[r²SCAN] MgAuGaSe3 [Cm]: crystallographic density Dx = 5.791 g/cm^3, mean distance to the closest neighbouring atom = 2.442 Å, unit-cell parameter a = 13.62 Å, unit cell dimension b = 4.107 Å, c = 6.027 Å, lattice angle β of the conventional cell = 116.1 °
[r²SCAN] CGaW2 [P63/mmc, No. 194]: crystallographic density Dx = 14.09 g/cm^3, mean distance to the closest neighbouring atom = 2.275 Å, unit-cell parameter a = 3.060 Å, c = 13.07 Å, average of the 3 shortest interatomic distances from the W site = 2.118 Å
[HSE] AuO4P [I-4, No. 82]: crystallographic density Dx = 6.379 g/cm^3, mean distance to the closest neighbouring atom = 1.612 Å, unit-cell parameter a = 5.919 Å, c = 4.338 Å, average of the 4 shortest interatomic distances from the P site = 1.539 Å
[HSE] Be2BiP3Si2 [C2, No. 5]: crystallographic density Dx = 4.179 g/cm^3, mean distance to the closest neighbouring atom = 2.232 Å, unit-cell parameter a = 11.80 Å, unit cell dimension b = 5.306 Å, c = 5.327 Å, lattice angle β of the conventional cell = 116.3 °